Calculated properties

| formula | space group | system | theory | remark | result |
|---|---|---|---|---|---|
| ScPtSi | Pnma | (100) slab, outermost layer a half layer of Sc, subsurface PtSi | r2SCAN | - | outer atoms move out from slab middle (Sc) -0.35 Å |
| CdBeTe2 | I-42d | Te_Cd | HSE06 | - | transition level above valence band (-1/-2) 1.87 eV; transition level below conduction band (-1/-2) 0.86 eV |
| 2H-WSe2 | P63/mmc | Ge on Se's site | HSE06 | - | transition level above valence band (0/-1) 0.59 eV; transition level below conduction band (0/-1) 0.93 eV; transition level above valence band (-1/-2) 1.23 eV; transition level below conduction band (-1/-2) 0.29 eV |
| EuCuOSe | P4/nmm | (001) slab, outermost layer a half layer of Cu, subsurface Se | r2SCAN | - | outer atoms move out from slab middle (Cu) -0.82 Å |
| ZnS0.756Te0.244 | F-43m | substitutionally disordered alloy | r2SCAN+rVV10 | - | mean nearest neighbour distances (Zn–Te) 2.58 Å; mean nearest neighbour distances (Zn–S) 2.35 Å |
| Zn2TeSe | P3m1 | (10-10) slab, outermost layer ZnTe, subsurface ZnSe and, on the other side, outermost layer ZnSe, subsurface ZnTe | r2SCAN+rVV10 | - | mean surface energy 0.39 J/m²; mean tensile surface stress averaged over directions 0.2 N/m |
| Heusler Co2MnSi | Fm-3m | Va_Co^{0}, Co-rich limit | r2SCAN | - | formation energy 1.6 eV |
| alpha-NbO2 | I41/a | (100) surface, ending in O over O and Nb, from the bulk band edges | HSE06 | - | electron affinity 3.6 eV |
| monoclinic HfO2 | - | nearest-neighbor Ca_Hf–Ca_Hf pair | HSE06 | the host may rearrange around Ca_Hf–Ca_Hf(-2) | transition level above valence band (-2/-4) 2.06 eV; transition level below conduction band (-2/-4) 3.63 eV |
| marcasite-type CoSe2 | - | (110) slab, outermost layer Se, subsurface Se | r2SCAN | - | work function 5.3 eV |
| YGaS3 | Ama2 | Va_S, Wyck. 4b, frac. coords. 0.25 0.07 0.71 | HSE06 | - | transition level above valence band (+2/0) 1.89 eV; transition level below conduction band (+2/0) 0.96 eV; transition level above valence band (0/-1) 2.34 eV; transition level below conduction band (0/-1) 0.51 eV; transition level above valence band (-1/-2) 2.40 eV; transition level below conduction band (-1/-2) 0.44 eV |
| rock salt MgO | - | migration of the B interstitial, q=-1, unpaired electrons: 2 | RPA+ on HSE06's orbitals | this method missed its lab check | migration barrier (in all three dimensions) 2.98 eV |